Simulation summary

With HSEsol, we obtain for a sheet of monoclinic As$_4$P$_3$I$_3$ (Cm, No. 8) (1L) (remark: doubtful) a CBM depth below vacuum of 5.03 eV.